{"formula": "Nb4W2CoAl", "sg": "R-3m", "xc": "DFT (PBEsol)", "density of electronic states g(E) within roughly 0.2 eV on either side of the Fermi level [states/eV per atom]": 0.683, "spin polarisation in the vicinity of the Fermi level [%]": 9.27, "maximum site-projected spin moment [μ_B]": 1.115}
{"formula": "strontium cobalt carbide (Sr5Co14C10)", "sg": "Fmmm, #69", "xc": "DFT (PBE)", "maximum site-projected spin moment [μ_B]": 0.000}
{"formula": "Al4Ru6SiGe", "sg": "C2/m, #12", "case": "+1% uniaxial strain parallel to [100]", "xc": "SevenNet-0 (machine-learned potential)", "E_strained − E_unstrained [meV per atom]": 0.584, "axial stress under uniaxial loading (tensile positive) [GPa]": 1.452}
{"formula": "Co-Cu-Ni compound Co2Cu2Ni", "sg": "P1, #1", "xc": "HSE06 hybrid DFT", "density of electronic states g(E) within roughly 0.4 eV on either side of the Fermi level [states/eV per atom]": 0.308, "spin polarisation in the vicinity of the Fermi level [%]": -33.85, "maximum site-projected spin moment [μ_B]": 1.968}